First-principles data

| formula | symmetry | system | functional | remark | result |
|---|---|---|---|---|---|
| ordered PbS0.8Te0.2 | I-4m2 | - | GGA-PBEsol | - | softest optical mode frequency at q = 0 (negative if unstable) -28.72 1/cm |
| zirconium ditelluride | R-3m | [11-20] axis strained uniaxially by -2.4% | LDA | - | computed bandgap energy 0.00 eV |
| Sr4N2HBr | R-3m | - | r²SCAN | - | softest optical mode frequency at q = 0 (negative if unstable) 43.15 1/cm; average high-frequency dielectric constant 4.770; directionally averaged long-wavelength refractive index 2.184; extraordinary minus ordinary refractive index -0.049 |
| K2CrH5 | P4/mmm | - | HSE06 | not the ground state | frequency of the highest optical mode at Γ in the computed cell 1551 1/cm; largest local spin magnetic moment μ_spin 2.387 Bohr magnetons |
| InGaPSb | Pmm2 | -1.5% uniaxial strain along [100] | r²SCAN | without LO-TO splitting | highest-frequency Γ mode without LO–TO splitting 322 1/cm |
| KInS | P2_1/m | - | LDA | doubtful: it relaxed to a cell whose proportions differ from the given one's by over 8% | Debye temperature from elastic wave velocities 220.1 K |
| Fe3Se | Cmcm | - | HSE06 | - | net magnetic moment μ 2.43 μB per atom |
| Cu3Sn4 | C2/m | using the Au3Sn4 cell parameters | HSE06 | - | computed bandgap energy 0.00 eV |
| ordered Sr3Si0.5Ge0.5O | Imm2 | under 1 GPa | revPBE0 | - | cell volume per atom 25.6 Å³ per atom |
| BeHgGeSe4 | I-4 | - | HSE06 | - | formation energy from the elements -0.47 eV per atom |
| BaMg2Cu2 | I4/mmm | - | r²SCAN | - | cell volume per atom 23.6 Å³ per atom |
| BaSi6N8O | Imm2 | biaxially strained by -3.6% in the (001) plane, cell otherwise fixed | r²SCAN | - | softest optical mode frequency at q = 0 (negative if unstable) 87.60 1/cm; average high-frequency dielectric constant 3.992; directionally averaged long-wavelength refractive index 1.998 |